Computed values

| compound | space group | case | theory | remark | result | experiment |
|---|---|---|---|---|---|---|
| CrPt5 | P4/mmm | - | HSE06 | doubtful: it includes the strain energy of another functional's geometry | formation energy per atom -0.1 eV atom⁻¹ | - |
| Ti3Zr3C2N4 | Pmm2, #25 | hafnium substituting for zirconium (next to 6 N), x_Hf = 16.7% | r²SCAN | - | average DOS within approximately ±0.4 eV of the Fermi level 0.331 states/eV per atom | - |
| Ba3Hf2VO9 | P-3m1 | neutral V interstitial, 30-atom cell, from the pure elements | r²SCAN | doubtful | formation energy E_f 3.4 eV | - |
| (110) Sc2SbTe surface | P4/mmm, #123 | film 14.5 angstroms in thickness | HSE06 | - | calculated band gap Eg 0.0 eV | - |
| silver chloride | R3m, #160 | sulfur substituting for chlorine (site 2 of 4), 1/16 substitution | DD-RSH-CAM | - | calculated maximum bandgap in the neighbourhood of the Fermi energy 2.163 eV; calculated highest occupied to lowest unoccupied eigenvalue gap 0.000 eV; maximum spin magnetic moment on a single atom 0.384 μ_B | undoped AgCl (Fm-3m): band gap = 3.25 eV (0 K, indirect) |
| (001) calcium metaplumbate surface | Pnma, #62 | film 5.7 angstroms in thickness | HSE06 | - | electron affinity (EA) 3.9 eV | - |
| BiSc2O2 | I4/mmm, #139 | - | PBEsol | - | V/N 17 Å³ per atom | - |
| SrLaPt2As2 | P-3m1 | (11-20) surface, 8.6 Å film | BEEF-vdW | - | average DOS within approximately ±0.2 eV of the Fermi level 0.825 states/eV per atom | - |
| Zn4CdMgO6 | C2/m, #12 | - | HSE06 | - | calculated band gap Eg 2.5 eV | - |
| chrome carbide | Cmcm, #63 | silicon substituting for carbon (6-fold site), 1/12 substitution | r²SCAN | - | average DOS within approximately ±0.4 eV of the Fermi level 0.787 states/eV per atom | - |
| BiPd2Te3 | P-3m1, #164 | - | r²SCAN | - | lattice parameter a 8.167 Å; c 5.326 Å | - |
| MnPdTe4 | - | (010) film, about 8 Å thick ({11-20} on the underlying hexagonal axes), with Cd for the outermost Mn | HSE12s | - | magnetic moment 0.3 Bohr magnetons per atom | - |